When Cr3Co (Pm-3n) is calculated with r2SCAN, the a is 4.473 Å. When mercury incorporated on the gallium sublattice in Fe6IrGa (R-3m) (1 in every 4 substituted) is calculated with PBEsol, the a is 4.092 Å, the lattice parameter c is 19.98 Å, the mean dopant–neighbour distance over the 8 closest atoms is 2.573 Å and the change in cell volume per atom is 1.910 %.